First-principles data

At the HSE03 level, Ca₆In₂O (Fm-3m) (+2% biaxial strain in the (110) plane) shows a density of states within about 0.2 eV of the Fermi level of 0.917 states/eV per atom, an energy relative to the unstrained cell of 5.208 meV/atom and a mean in-plane stress, positive in tension of 1.456 GPa.
At the DFT-HSE06 level, CaInSn (P6₃/mmc) (at 1 GPa) shows a calculated band gap of 0.00 eV.
At the DFT-HSE06 level, PbSrPBr (R3m) (+0.5% uniaxial strain along [1-100]) shows a calculated band gap of 1.96 eV.
At the vdW-DF3-opt2 level, KHgBr₃ (Pm-3m) shows a formation energy of -1.12 eV/atom. In the lab, KHgBr3 (phase not stated) shows a formation enthalpy of -550.2 kJ/mol.
According to DFT-PBEsol, Rh₄NiPtAl₆ (C2/m) has a volume of 13.2 Å³/atom.
At the DFT-r2SCAN level, PuPt₅ (R3m) shows a density of states within about 0.4 eV of the Fermi level of 0.955 states/eV per atom and a largest spin moment on one atom of 4.496 μB.
At the DFT-r2SCAN level, ZnInGaSe₃Te (P1) (-1.2% uniaxial strain along [100]) shows a hole mass (harmonic mean over directions) of 0.317 m_e, an energy relative to the unstrained cell of 0.471 meV/atom and a uniaxial stress, positive in tension of -0.422 GPa.
At the DFT-HSE06 level, HfZrS3Te (P3m1) (remark: doubtful: it includes the strain energy of another functional's geometry) shows a formation energy of -1.53 eV/atom.